Computed values

Within RPBE, the (001) surface of α-MoSi2 (space group I4/mmm) is found to have a barrier to splitting gaseous NH3 in RPBE of 0.14 eV, a barrier to splitting adsorbed NH3 in RPBE of 0.59 eV, a transition-state energy for splitting NH3 in RPBE of 0.14 eV, an adsorption energy of whole NH3 in RPBE of -0.45 eV and an energy of NH3's fragments side by side in RPBE of -1.01 eV.
Within RPBE, LaZn2 (0 1 1) (space group Imma, orthorhombic) is found to have a barrier to splitting gaseous NH3 in RPBE of 0.39 eV, a barrier to splitting adsorbed NH3 in RPBE of 0.93 eV, a transition-state energy for splitting NH3 in RPBE of 0.39 eV, an adsorption energy of whole NH3 in RPBE of -0.54 eV and an energy of NH3's fragments side by side in RPBE of -0.74 eV.
Within RPBE, the (11-21) surface of LaAgSi (space group P-62m) is found to have a barrier to splitting gaseous NH3 in RPBE of 0.19 eV, a barrier to splitting adsorbed NH3 in RPBE of 0.80 eV, a transition-state energy for splitting NH3 in RPBE of 0.19 eV, an adsorption energy of whole NH3 in RPBE of -0.61 eV and an energy of NH3's fragments side by side in RPBE of -1.12 eV.
Within RPBE, Ce2CoGe (0 0 1) (space group Pmmn, orthorhombic) (remark: on (001), nearest to Ce and Ge) is found to have a barrier to splitting gaseous NH3 in RPBE of 0.44 eV, a barrier to splitting adsorbed NH3 in RPBE of 0.94 eV and a transition-state energy for splitting NH3 in RPBE of 0.44 eV.
Ba3Al2Si2 (0 0 1) (space group Immm, orthorhombic) was studied in RPBE, where its barrier to splitting gaseous NH3 in RPBE equals 0.42 eV, its barrier to splitting adsorbed NH3 in RPBE equals 0.80 eV, its transition-state energy for splitting NH3 in RPBE equals 0.42 eV, its adsorption energy of whole NH3 in RPBE equals -0.37 eV and its energy of NH3's fragments side by side in RPBE equals -0.67 eV.
Within RPBE, Ca2MgGa2 (2 0 1) (space group P4/mbm, tetragonal) is found to have a barrier to splitting gaseous NH3 in RPBE of 0.55 eV, a barrier to splitting adsorbed NH3 in RPBE of 1.16 eV, a transition-state energy for splitting NH3 in RPBE of 0.55 eV, an adsorption energy of whole NH3 in RPBE of -0.62 eV and an energy of NH3's fragments side by side in RPBE of -0.63 eV.
Within RPBE, Tm3B2N4 (1 1 0) (space group Immm, orthorhombic) is found to have a barrier to splitting gaseous NH3 in RPBE of 0.00 eV, a barrier to splitting adsorbed NH3 in RPBE of 0.41 eV, a transition-state energy for splitting NH3 in RPBE of -0.48 eV, an adsorption energy of whole NH3 in RPBE of -0.89 eV and an energy of NH3's fragments side by side in RPBE of -1.98 eV.
Within RPBE, the (001) surface of ThCr2Si2-type LaCo2Si2 (space group I4/mmm) is found to have a barrier to splitting gaseous NH3 in RPBE of 0.30 eV, a barrier to splitting adsorbed NH3 in RPBE of 0.76 eV, a transition-state energy for splitting NH3 in RPBE of 0.30 eV, an adsorption energy of whole NH3 in RPBE of -0.46 eV and an energy of NH3's fragments side by side in RPBE of -0.57 eV.
YAg2 (1 1 0) (space group I4/mmm, tetragonal) was studied in RPBE, where its barrier to splitting gaseous NH3 in RPBE equals 0.36 eV, its barrier to splitting adsorbed NH3 in RPBE equals 1.08 eV, its transition-state energy for splitting NH3 in RPBE equals 0.36 eV, its adsorption energy of whole NH3 in RPBE equals -0.71 eV and its energy of NH3's fragments side by side in RPBE equals -0.45 eV.
Within RPBE, CaCo2Si2 (0 0 1) (space group I4/mmm, tetragonal) is found to have a barrier to splitting gaseous NH3 in RPBE of 0.28 eV, a barrier to splitting adsorbed NH3 in RPBE of 0.90 eV, a transition-state energy for splitting NH3 in RPBE of 0.28 eV, an adsorption energy of whole NH3 in RPBE of -0.62 eV and an energy of NH3's fragments side by side in RPBE of 0.00 eV.